DFT results

With PET-OMat-S (machine-learned potential), we obtain for cubic VAu7 (Fm-3m) a compression modulus of 131 GPa.

With MACE-MPA-0 (machine-learned potential), we obtain for orthorhombic Sc3SeP2 (Immm) a compression modulus of 88 GPa.

Calculations on rhombohedral Na2ZrCl6 (R-3) with PET-OMAD-S+D3(BJ) (machine-learned potential) yield a compression modulus of 17 GPa.

With PBEsol, we obtain for NbAu4 (I4/m) a compression modulus of 190 GPa.

With PBEsol, we obtain for hexagonal Mo4GaGeC2 (P-6m2) a compression modulus of 218 GPa.

Calculations on trigonal BaTiP2O8 (P-3m1) with PBEsol yield a compression modulus of 78 GPa.

With MACE-MPA-0 (machine-learned potential), we obtain for tetragonal Nb10ReNi (I4/mmm) a compression modulus of 202 GPa.

With PBEsol, we obtain for cubic RhAsS (P213) a compression modulus of 166 GPa.